First-principles data

Compound & Space group & Case & Theory & Remark & Top optical phonon [cm-1] \\
\hline
Te$_{4}$TiZr & No. 10 & under biaxial strain of +2.4% in the (100) plane & DFT-LDA & without LO-TO splitting & 244 \\
AgBaGe$_{2}$Si & No. 107 & - & PET-OMat-S (machine-learned potential) & without LO-TO splitting & 274 \\